First-principles data

Ba3BiRh2O9 (P-3m1) | r²SCAN | states at the Fermi level per eV per atom of its element (Ba 5d) 0.044 | states at the Fermi level per eV per atom of its element (Bi 6s) 0.002 | states at the Fermi level per eV per atom of its element (Bi 6p) 0.010 | states at the Fermi level per eV per atom of its element (Rh 4d) 0.92 | states at the Fermi level per eV per atom of its element (O 2p) 0.16
Ba5Eu (Cmmm) | r²SCAN | states at the Fermi level 0.79 per eV per atom
GeS2 (germanium disulfide) (P4_2/nmc) | r²SCAN+rVV10 | electron mass (in the ab plane) 0.23 m_e | electron mass (along c) 0.33 m_e
AlCl2F (Immm) | r²SCAN+rVV10 | mean electron mass 0.78 electron masses
Zr3Co2 (Immm) | r²SCAN | mean Bader charge (Zr) 1.09 e | mean Bader charge (Co) -1.64 e
Ba6InSn2 (Immm) | r²SCAN | mean Bader basin volume (Ba) 38.6 Å³ | mean Bader basin volume (In) 72.3 Å³ | mean Bader basin volume (Sn) 52.4 Å³
CsUF5 (Imma) | r²SCAN+U | volume 23.9 Å³ per atom
Ca3MgU2N6 (C2/m) | r²SCAN | volume 14.3 Å³ per atom
cubic perovskite cesium manganese chloride | r²SCAN+U+rVV10 | bulk modulus 38 GPa
Sr2ZnBiAs (P2_1/m) | r²SCAN+rVV10 | mean Bader basin volume (Sr) 21.7 Å³ | mean Bader basin volume (Zn) 22.2 Å³ | mean Bader basin volume (Bi) 53.0 Å³ | mean Bader basin volume (As) 39.0 Å³
edenharterite TlPbAs3S6 | r²SCAN | electrons per atom (filled shells, Tl 6s) 1.9 | band centre from the valence band top (filled shells, Tl 6s) -4.07 eV | electrons per atom (filled shells, Tl 6p) 0.9 | electrons per atom (filled shells, Pb 6s) 1.9 | band centre from the valence band top (filled shells, Pb 6s) -6.67 eV | electrons per atom (filled shells, Pb 6p) 1.5
FeCo6Ge3 (P2_1/m) | r²SCAN | nearest neighbours (Co–Ge) 2.39 Å | nearest neighbours (Co–Co) 2.45 Å | nearest neighbours (Fe–Co) 2.45 Å
RbIO3 (rubidium iodate) (R3m) | r²SCAN | nearest neighbours (I–O) 1.82 Å | nearest neighbours (Rb–O) 3.09 Å
Ta3Au2 (I4/mmm) | r²SCAN | energy of formation -0.17 eV per atom
Cs2CuFe3F12 (P-1) | r²SCAN+U | energy above hull 0.0 meV/atom | density 4.21 g/cm³
Ti3MoAs4 (P-3m1) | r²SCAN | volume 17.3 Å³ per atom
BaAg2GeF8 (P2/m) | r²SCAN | hole mass (along b) 3.3 m_e | hole mass (at 9° from c) 28 m_e
Ba3AsP2 (P-62m) | r²SCAN+rVV10 | hole mass (in the ab plane) 1.7 m_e | hole mass (along c) 1.2 m_e
BaAuAs (P-6m2) | r²SCAN+rVV10 | calculated band gap 0.00 eV
In5S8 (F-43m) | r²SCAN | magnetisation 0.038 T | spin polarisation at Fermi level -96 %
MoPd5Pt2 (Pbam) | r²SCAN | states at the Fermi level 0.86 per eV per atom
Li2HgPuCl8 (P2/m) | HSE | calculated least direct gap 2.26 eV
CaCoIrB2 (I-4m2) | r²SCAN | interband ε2 (3 eV) 6.9 | interband ε2 (5 eV) 6.3
V3Fe4 (R-3) | r²SCAN | states at the Fermi level per eV per atom of its element (V 3d) 0.71 | states at the Fermi level per eV per atom of its element (Fe 3d) 0.43